First-principles data

r²SCAN run on Ti3Sc3N5 (01-18) in R3m finished: E_surf = 1.80 J/m2
r2SCAN+rVV10 run on Bi29In31O (01-1) in P1 finished: E_surf = 0.44 J/m2
r²SCAN run on Pt2TiLi (221) in Fm-3m finished: E_surf = 1.53 J/m2
r²SCAN run on Nb3LaO9 (001) in Pnma finished: E_surf = 0.88 J/m2
r²SCAN run on Rh11Gd5 (01-11) in P3m1 finished: E_surf = 1.74 J/m2
r²SCAN run on B19 IrW (111) finished: E_surf = 3.22 J/m2
r2SCAN+rVV10 run on HgZnSi2As4 in I-4, (121) surface (remark: may be polar) finished: E_surf = 0.84 J/m2
r²SCAN run on La2Ni2S in R-3m, (10-17) surface finished: E_surf = 1.04 J/m2
r²SCAN run on B17N15 (0001) in R3m finished: E_surf = 0.06 J/m2
r²SCAN run on CoFe3Ti4 (10-11) in R-3m finished: E_surf = 2.70 J/m2
r²SCAN run on Na2Ba3Sr3Ca2B6N12 in R-3m, (01-12) surface (remark: perhaps lowered by a distortion) finished: E_surf = 1.64 J/m2
r²SCAN run on Sm2ReBC in Pnma, (110) surface finished: E_surf = 1.57 J/m2